First-principles data

| crystal | system | functional | remark | minimum E_seg with respect to an equivalent bulk NiAl site (negative if bound) [eV] |
|---|---|---|---|---|
| NiAl (CsCl-type) Σ7(321)[-111] STGB with Ru substituted for Al | solute coverage of 1.09 nm⁻² | RPBE | not checked against measurements | -0.48 |